Simulation summary

Crystal  Functional  Smallest bond length between Zn of the adsorbate and Mo of the surface [Å]  d(Zn–C) in the adsorbate [Å]  d(C–H) in the adsorbate [Å]  Intramolecular C–C bond length of the adsorbed species [Å]
Zn(C2H5)/Mo(110)  rev-vdW-DF2  2.75  1.98  1.10  1.53